DFT results

- C30H22N8O2 (P-1): r²SCAN+rVV10 shifted to the HSE06 gap calculated blueshift of the absorption onset from the bandgap 0.04 eV, photon energy at which the direct absorption coefficient reaches 10 μm⁻¹ 2.60 eV, coefficient of direct absorption for 589 nm light 0.00 per μm, ideal solar cell efficiency for a 0.5 μm thick absorber with direct absorption only 11.2 %
- Hg₄NiF₁₀ (No. 12): r²SCAN+U shifted to the HSE06 gap calculated blueshift of the absorption onset from the bandgap 0.97 eV, photon energy at which the direct absorption coefficient reaches 10 μm⁻¹ 4.52 eV, coefficient of direct absorption for 589 nm light 0.00 per μm, ideal solar cell efficiency for a 0.5 μm thick absorber with direct absorption only 3.5 %
- KIn3S5 (C2/m): r²SCAN shifted to the HSE06 gap calculated blueshift of the absorption onset from the bandgap 0.33 eV, photon energy at which the direct absorption coefficient reaches 10 μm⁻¹ 3.19 eV, coefficient of direct absorption for 589 nm light 0.00 per μm, ideal solar cell efficiency for a 0.5 μm thick absorber with direct absorption only 7.1 %
- Bi₂InS₄I (No. 12): r²SCAN+rVV10 shifted to the HSE06 gap calculated blueshift of the absorption onset from the bandgap 0.34 eV, photon energy at which the direct absorption coefficient reaches 10 μm⁻¹ 2.90 eV, coefficient of direct absorption for 589 nm light 0.00 per μm, ideal solar cell efficiency for a 0.5 μm thick absorber with direct absorption only 13.6 %
- NiGeS₃ (No. 12): r²SCAN+rVV10 shifted to the HSE06 gap calculated blueshift of the absorption onset from the bandgap 0.31 eV, photon energy at which the direct absorption coefficient reaches 10 μm⁻¹ 3.43 eV, coefficient of direct absorption for 589 nm light 0.00 per μm, ideal solar cell efficiency for a 0.5 μm thick absorber with direct absorption only 6.5 %
- AgPt(SO4)2 (C2/m): r²SCAN shifted to the HSE06 gap calculated blueshift of the absorption onset from the bandgap 0.22 eV, photon energy at which the direct absorption coefficient reaches 10 μm⁻¹ 2.72 eV, coefficient of direct absorption for 589 nm light 0.00 per μm, ideal solar cell efficiency for a 0.5 μm thick absorber with direct absorption only 8.3 %
- In₃Ta₃O₆(BO₃)₂ (No. 189): r²SCAN shifted to the HSE06 gap calculated blueshift of the absorption onset from the bandgap 0.77 eV, photon energy at which the direct absorption coefficient reaches 10 μm⁻¹ 3.91 eV, coefficient of direct absorption for 589 nm light 0.00 per μm, ideal solar cell efficiency for a 0.5 μm thick absorber with direct absorption only 4.2 %
- Y₂Sc₄Se₉ (No. 165): r²SCAN+rVV10 shifted to the HSE06 gap calculated blueshift of the absorption onset from the bandgap 0.18 eV, photon energy at which the direct absorption coefficient reaches 10 μm⁻¹ 2.78 eV, coefficient of direct absorption for 589 nm light 0.00 per μm, ideal solar cell efficiency for a 0.5 μm thick absorber with direct absorption only 12.4 %